the gas-phase reaction GaCl(NH2)2 → Ga(NH2)2 + Cl was studied in a collision-limit estimate on ωB97M-V//PBE0-D3(BJ) (remark: not checked against measurements), where its upper-bound log10 k(p→∞) at 200 °C, with k in s⁻¹ equals -32.5, its upper-bound log10 k(p→∞) at 300 °C, with k in s⁻¹ equals -23.9 and its upper-bound log10 k(p→∞) at 400 °C, with k in s⁻¹ equals -17.9.
Within a collision-limit estimate on ωB97M(2)//PBE0-D3(BJ), the gas-phase reaction ReO3Br → ReO3 + Br (remark: not checked against measurements) is found to have an upper-bound log10 k(p→∞) at 200 °C, with k in s⁻¹ of -21.9, an upper-bound log10 k(p→∞) at 300 °C, with k in s⁻¹ of -15.2 and an upper-bound log10 k(p→∞) at 400 °C, with k in s⁻¹ of -10.4.
Within a collision-limit estimate on ωB97M-V//PBE0-D3(BJ), the gas-phase reaction [VH4]2 → 2 VH4 (remark: not checked against measurements; unsure, as CCSD(T) disagrees; a species has a lower, rearranged form) is found to have an upper-bound log10 k(p→∞) at 200 °C, with k in s⁻¹ of -8.0, an upper-bound log10 k(p→∞) at 300 °C, with k in s⁻¹ of -3.5 and an upper-bound log10 k(p→∞) at 400 °C, with k in s⁻¹ of -0.4.
Within a collision-limit estimate on ωB97M(2)//PBE0-D3(BJ), the gas-phase reaction GeF → Ge + F (remark: not checked against measurements) is found to have an upper-bound log10 k(p→∞) at 200 °C, with k in s⁻¹ of -41.0, an upper-bound log10 k(p→∞) at 300 °C, with k in s⁻¹ of -31.2 and an upper-bound log10 k(p→∞) at 400 °C, with k in s⁻¹ of -24.3.
the gas-phase reaction WOF4 → WF4 + O was studied in a collision-limit estimate on ωB97M-V//PBE0-D3(BJ) (remark: not checked against measurements), where its upper-bound log10 k(p→∞) at 200 °C, with k in s⁻¹ equals -55.6, its upper-bound log10 k(p→∞) at 300 °C, with k in s⁻¹ equals -42.8 and its upper-bound log10 k(p→∞) at 400 °C, with k in s⁻¹ equals -33.8.
the gas-phase reaction Sc(SiH3)Cl2 → ScCl2 + SiH3 was studied in a collision-limit estimate on PBE0-D3(BJ) (remark: not checked against measurements), where its upper-bound log10 k(p→∞) at 200 °C, with k in s⁻¹ equals -7.6, its upper-bound log10 k(p→∞) at 300 °C, with k in s⁻¹ equals -3.3 and its upper-bound log10 k(p→∞) at 400 °C, with k in s⁻¹ equals -0.3.
the gas-phase reaction AlMe2(tBu) → AlMe2 + tBu was studied in a collision-limit estimate on CCSD(T)//PBE0-D3(BJ) (remark: not checked against measurements), where its upper-bound log10 k(p→∞) at 200 °C, with k in s⁻¹ equals -13.3, its upper-bound log10 k(p→∞) at 300 °C, with k in s⁻¹ equals -7.7 and its upper-bound log10 k(p→∞) at 400 °C, with k in s⁻¹ equals -3.7.
the gas-phase reaction Ta(NEt)Me3 → Ta(NEt)Me2 + Me was studied in a collision-limit estimate on r2SCAN-D4//PBE0-D3(BJ) (remark: not checked against measurements), where its upper-bound log10 k(p→∞) at 200 °C, with k in s⁻¹ equals -17.4, its upper-bound log10 k(p→∞) at 300 °C, with k in s⁻¹ equals -11.2 and its upper-bound log10 k(p→∞) at 400 °C, with k in s⁻¹ equals -6.9.
the gas-phase reaction WF6 → WF5 + F was studied in a collision-limit estimate on r2SCAN-D4//PBE0-D3(BJ) (remark: not checked against measurements), where its upper-bound log10 k(p→∞) at 200 °C, with k in s⁻¹ equals -38.8, its upper-bound log10 k(p→∞) at 300 °C, with k in s⁻¹ equals -28.7 and its upper-bound log10 k(p→∞) at 400 °C, with k in s⁻¹ equals -21.7.
the gas-phase reaction TeClBr → TeCl + Br was studied in a collision-limit estimate on PBE0-D3(BJ) (remark: not checked against measurements; spin-orbit coupling is treated only roughly), where its upper-bound log10 k(p→∞) at 200 °C, with k in s⁻¹ equals -7.6, its upper-bound log10 k(p→∞) at 300 °C, with k in s⁻¹ equals -3.6 and its upper-bound log10 k(p→∞) at 400 °C, with k in s⁻¹ equals -0.8.
the gas-phase reaction Ru(PhEt)(dmbd) → Ru(PhEt) + dmbd (PhEt: ethylbenzene, dmbd: 2,3-dimethylbutadiene) was studied in a collision-limit estimate on PBE0-D3(BJ) (remark: not checked against measurements), where its upper-bound log10 k(p→∞) at 200 °C, with k in s⁻¹ equals -18.0, its upper-bound log10 k(p→∞) at 300 °C, with k in s⁻¹ equals -11.2 and its upper-bound log10 k(p→∞) at 400 °C, with k in s⁻¹ equals -6.5.
the gas-phase reaction SiF3(NiPr2) → SiF3 + NiPr2 was studied in a collision-limit estimate on r2SCAN-D4//PBE0-D3(BJ) (remark: not checked against measurements), where its upper-bound log10 k(p→∞) at 200 °C, with k in s⁻¹ equals -24.6, its upper-bound log10 k(p→∞) at 300 °C, with k in s⁻¹ equals -16.9 and its upper-bound log10 k(p→∞) at 400 °C, with k in s⁻¹ equals -11.4.